Computed values

Task: estimate the r²SCAN result for ordered ZrFeGe0.5Si0.5 [Pmn21].
Answer: shear modulus G 89 GPa and elastic modulus (E) 222 GPa